DFT results

## initially clean Cu(111) after adsorption of 13.7 H atoms per nm², 0.66 nm² cell
r2SCAN+rVV10 results
remark: from a provisional projection
⟨ICOHP⟩ of intact Cu–Cu back bonds, before modification, surface Cu sites taking up 2 added H: -0.86 eV
average back-bond ICOHP to Cu after surface modification (unbroken bonds, surface Cu with 2 added H): -0.74 eV